DFT results

Crystal & Space group & System & Theory & Remark & Result \\
\hline
TaW2N3 & P3m1 & neutral W vacancy (site 1 of 4), 48-atom cell & r2SCAN & - & mean outward displacement of first-shell atoms from the defect site 0.023 Å; largest displacement of a host atom 0.276 Å \\
Al2 C1 N1 Nb4 & P$\bar{3}$m1, no. 164 & Ta$_{\mathrm{Nb}}$ (next to 3 C), 1 of 16 replaced & LDA & doubtful: it includes the strain energy of another functional's geometry & substitutional energy 0.0 eV \\